First-principles data

Q: What does r2SCAN give for LaSF (lanthanum fluorosulfide) (R-3m, no. 166)?
A: The lattice constant a is 4.284 Å, the lattice constant c is 26.45 Å, the density is 4.502 g/cm³ and the mean distance to the nearest neighbour is 2.689 Å.
In experiments on LaSF (tetragonal PbFCl type, P4/nmm), the density is 5.54 g/cm³ (298 K, directly measured, not X-ray).

Q: What does r2SCAN give for V<sub>2</sub>NiSi<sub>2</sub> (Immm, no. 71)?
A: The lattice constant a is 3.569 Å, the lattice constant b is 4.894 Å, the lattice constant c is 7.142 Å, the density is 5.772 g/cm³ and the mean distance to the nearest neighbour is 2.336 Å.